{"compound": "diamond (C)", "system": "N on a lattice site neighboring O on a lattice site (NC–OC), charge 0, Cs symmetry, atom: the defect's O, with 2 C as neighbours", "method": "r2SCAN", "bond angle C-O-C [degrees]": 126}